Computed values

Formula	Symmetry	Case	Method	Electron affinity [eV]	expt.
Ag2Ga2SSe3	C2	(100) surface, 16.3 Å film	HSE06 hybrid DFT	4.7	-
GdAlO3 perovskite(100)	-	10.6 Å thick	HSE12s	2.4	-
NiAs-type BaO(10-10)	P6_3/mmc	16.2 Å thick	DFT-LDA	1.0	BaO (Fm-3m): electron affinity 1 eV (single crystal, approximate value, optical)
AlCl3	R-3	two-dimensional (2D) nanosheet, 1-layer-thick film	HSE06+D3	1.8	-